DFT results

compound	system	functional	remark	activation barrier relative to the adsorbed reactant [eV]
reaction Rh(Me-amd)(CO)2* → Rh(CO)2* + Me-amd* on Rh(111) precovered with 10.2 H per nm²	1.57 nm² cell, Me-amd: N,N'-dimethylacetamidinate	r²SCAN+rVV10//rev-vdW-DF2	the same calculation in rev-vdW-DF2 missed its lab check on clean surfaces' barriers; a ligand is bound by another atom than usual; the barrier may be far too high, as the path may not begin at the reactant's lowest pose; DFT didn't follow the whole path; the slab's lower magnetic state isn't used	0.34